Computed values

When the reaction HfCp2Me2 → Hf(C5H5)2Me* + Me* (HfCp2Me2 = bis(cyclopentadienyl)dimethylhafnium) on bare TiN(100) (1.16 nm² cell) is calculated with RPBE//r2SCAN+rVV10 (remark: not checked against measurements), the reaction energy from the separated reactants to the adsorbed products is 1.70 eV.

When SiH2(NHtBu)2 adsorbed on Mo(110), with half a layer of O in threefold hollows (2×1) (non-dissociative adsorption, θ = 0.55 nm⁻²) is calculated with rev-vdW-DF2 (remark: at best metastable, as a reacted form is lower in r2SCAN+rVV10), the closest bonding distance of adsorbate H to surface Mo is 1.94 angstrom.

When Si–N bond rupture upon H3PO4 attack on the silicon nitride model compound Si(NH2)2F-NHSiH3 in aqueous media (1 further explicit water, etchant at 1 mol/L, associative path) is calculated with LC-ωPBE-D3(BJ)/SMD//B3LYP-D4 (remark: this method missed its lab check; the change with temperature is unreliable; probably overstates the barrier, as another protonated group would leave first; ωB97M-V's Si-N barriers are far below those from measured etch rates), the common logarithm of the transition-state theory (TST) rate per bond per second in 1 molar etchant at 80 °C is 8.2 and the common logarithm of the transition-state theory (TST) rate per bond per second in 1 molar etchant at 160 °C is 8.8.

We ran ωB97M-V//PBE0-D3(BJ) on gaseous Ir(acac)(CO)2 (acac: acetylacetonato) and found that its ground-spin-state multiplicity is 1.

When the reaction HF* → F* + H* on Ru(0001) precovered with 3.9 CO per nm² (1.02 nm² cell) is calculated with harmonic transition-state theory on optB88-vdW//rev-vdW-DF2 (remark: the same calculation in rev-vdW-DF2 missed its lab check on clean surfaces' barriers), the log10 k_fwd (s⁻¹) at 200 °C is 8.9, the log10 k_fwd (s⁻¹) at 300 °C is 9.6, the log10 k_fwd (s⁻¹) at 400 °C is 10.1 and the log10 of the backward rate constant in site⁻¹ s⁻¹ at 300 °C and unit coverages is 3.5.

We ran r2SCAN+rVV10 on the etch step NF3(g) → 2 F (each on 2 Rh) + F (on 3 Rh) + N (on 3 Rh) (NF3 breaking its N-F bond) on bare Rh(111) (0.99 nm² cell) (remark: not checked against measurements; r2SCAN+rVV10's magnetism here may be an artefact) and found that its activation barrier relative to the adsorbed state is 0.05 eV, its transition-state energy relative to the separated reactants is -0.55 eV, its Eb,rev is 6.44 eV and its overall barrier (largest rise from any state to a later one) is 0.05 eV.

We ran r2SCAN on Cu in place of W at the WSi2(110) (tetragonal) / TiN(111) (Ti-terminated) coincidence interface (0.71 nm² of interface per solute atom, surface cell ratio 4:9, relative rotation 0.2°, residual TiN strain 1.2% / 0.4%) (remark: not checked against measurements; an idealized interface, with no sites tried inside the TiN; the conductor would break within itself first) and found that its free surface segregation energy, bulk WSi2 substitutional site → WSi2 fracture surface (negative when surface-bound) is -3.25 eV.

We ran dielectric-dependent range-separated hybrid r2SCAN on free-standing 2H-MoS2 monolayer with Al at the Mo site (remark: such values missed their lab check) and found that its ε(+1/0) − Ev is 0.33 eV, its donor ionization energy (+1/0) is 2.42 eV, its Fermi-level position of the +1/0 charge-state transition, with the vacuum level as zero is -6.32 eV, its acceptor ionization energy (0/−1) is 1.55 eV, its Ec − ε(0/−1) is 1.20 eV and its Fermi-level position of the 0/-1 charge-state transition, with the vacuum level as zero is -5.11 eV.

We ran r2SCAN+rVV10 on r2SCAN geometries on an interstitial Sr in organosilicate glass (SiCOH) with a methyl-to-Si ratio of 1 (defect charge +1, EF at mid-gap, mean over cells (lowest-energy site in each)) (remark: not checked against measurements; the glass is a bond-switching model) and found that its dissolution energy relative to bulk Sr is -0.30 eV and its solution energy relative to a free Sr atom is -2.27 eV.

We ran rev-vdW-DF2//r2SCAN+rVV10 on the reaction [C2H6N]* + HfCl4 → Cl* + [C2H6N]HfCl3 at a full inhibitor layer of tris(dimethylamino)(methyl)silane (bound by SiMe(NMe2)3 → SiC5H15N2* + C2H6N*; 1.3 per nm²) on bare tungsten(110) (simulation cell cross-section 1.48 nm²) (remark: not checked against measurements) and found that its reaction energy from the separated reactants to the adsorbed products is -0.92 eV and its overall energy change of reaction from isolated reactants to isolated products is -0.33 eV.

We ran r2SCAN on a substitutional Mo impurity at the Al site (Mo_Al) in Al3Sc (space group Pm-3m, no. 221) (remark: not checked against measurements) and found that its solution energy of Mo relative to bulk Mo and bulk Al is 0.84 eV.

When the reaction O-H* + HfCp(NMe2)3 → O-Hf(NMe2)3* + CpH (HfCp(NMe2)3 = (cyclopentadienyl)tris(dimethylamido)hafnium) on (0001) surface of β-Si3N4 with 6.0 OH and 6.0 NH groups per square nanometre (simulation cell cross-section 1.50 nm²) is calculated with r2SCAN+rVV10 (remark: this method missed its lab check on barriers; an approximate top, which may be no true saddle; the slab has a lower form), the activation energy from the adsorbed state is 1.09 eV and the transition-state energy relative to the separated reactants is 0.34 eV.